| formula | symmetry | theory | largest atomic moment [μB] | magnetisation [T] | lead of parallel spins over the best other order [meV per magnetic atom] |
|---|---|---|---|---|---|
| MnY4N5 | C2/m, no. 12 | DFT-r2SCAN | 2.98 | 0.00 | -247.4 |
| SnHfCuO5 | Cmc21, no. 36 | r2SCAN+rVV10 | 0.66 | 0.00 | -13 |